Calculated properties

CuZrF6 (space group P21/c)
functional: LDA (VWN)
remark: doubtful: it includes the strain energy of another functional's geometry
total energy with respect to the P-1-ordered phase: 98.89 meV atom⁻¹

K4AuI2Cl (space group Imma)
functional: HSE06
total energy with respect to the P-1-ordered phase: -4.183 meV atom⁻¹

PdInF6 (space group P2/c)
functional: OFR2
remark: doubtful: it includes the strain energy of another functional's geometry
total energy with respect to the P-1-ordered phase: -35.59 meV atom⁻¹

ordered Sr0.5Ca0.5AgO2 (space group C2/m)
functional: HSE06
total energy with respect to the P-1-ordered phase: 16.11 meV atom⁻¹